{"compound": "KMnF3", "space_group": "I4/mcm", "experimental value": "KMnF3 (perovskite, Pm-3m): density = 3.395 g/cm³ (pycnometry)", "method": "DFT-r2SCAN", "density [g/cm³]": 3.45, "energy above competing phases [meV/atom]": -23, "cohesive energy [eV/atom]": 4.34}
{"compound": "rhombohedral BiAlO3", "space_group": "R3c", "experimental value": "density = 8.201 g/cm³ (perovskite, from unit-cell volume)", "method": "DFT-r2SCAN", "density [g/cm³]": 8.47, "energy above competing phases [meV/atom]": 53, "cohesive energy [eV/atom]": 5.14}
{"compound": "Be2MoI2Cl5", "space_group": "Pc", "method": "r²SCAN+U", "density [g/cm³]": 3.00, "energy above competing phases [meV/atom]": 36}
{"compound": "Li2PbO2", "space_group": "C2/c", "method": "DFT-r2SCAN", "density [g/cm³]": 7.04, "energy above competing phases [meV/atom]": 55, "cohesive energy [eV/atom]": 3.96}
{"compound": "RbBiZrS4", "space_group": "P2/m", "method": "r²SCAN+rVV10", "density [g/cm³]": 4.06, "energy above competing phases [meV/atom]": 18, "cohesive energy [eV/atom]": 4.40}
{"compound": "BiGaTeO6", "space_group": "P-31c", "method": "DFT-PBE", "density [g/cm³]": 6.96, "energy above competing phases [meV/atom]": -51, "cohesive energy [eV/atom]": 4.24}
{"compound": "ZrTaIr2", "space_group": "Cmcm", "method": "DFT-PBE", "density [g/cm³]": 15.29, "energy above competing phases [meV/atom]": 40, "cohesive energy [eV/atom]": 7.95, "states at Fermi level [per eV per atom]": 0.84}
{"compound": "Mn5Au3Ga", "space_group": "Amm2", "method": "DFT-r2SCAN", "density [g/cm³]": 10.95, "energy above competing phases [meV/atom]": 24, "cohesive energy [eV/atom]": 3.55, "states at Fermi level [per eV per atom]": 0.25}